Computed values

| crystal | system | functional | remark | result |
|---|---|---|---|---|
| slab model of the orthorhombic Pca21 Hf0.5Zr0.5O2 (111) surface (free-standing, 5 cation layers) | polarization along c, alternating Hf and Zr planes, 1 F⁻ adsorbed on the positive surface and as many H⁺ on the negative surface per 45 Å² cell | r2SCAN+rVV10 | the same calculation in HSE06 missed its lab check; sensitive to the arrangement of H; the k-mesh can miss a band edge | ionisation energy (from the bulk band edge, polarization's positive face) 7.62 eV; ionisation energy (from the bulk band edge, polarization's negative face) 6.43 eV |
| isolated ZrO2(111) slab of 5 cation planes built from the cubic P-43m phase | at +3% biaxial strain, bare, held to its symmetry | r2SCAN+rVV10 | the same calculation in HSE06 missed its lab check; keeps its phase only while its symmetry is held; the k-mesh can miss a band edge | ionisation energy (from the bulk band edge, polarization's positive face) 7.38 eV; ionisation energy (from the bulk band edge, polarization's negative face) 7.29 eV |
| free-standing (111) slab of cubic (Fm-3m) HfO2 with 4 cation layers | bare surfaces, constrained to its original symmetry | r2SCAN+rVV10 | not checked against measurements; keeps its phase only while its symmetry is held; the k-mesh can miss a band edge | ionisation energy (mean of both faces) 7.24 eV; electron affinity (mean of both faces) 2.66 eV; calculated band gap (counting any surface states) 4.57 eV |